DFT results

Formula; System; Theory; Dipole moment [D]
gaseous InO2; name: indium dioxide; ωB97M-V without VV10//ωB97X-D3(BJ); 2.93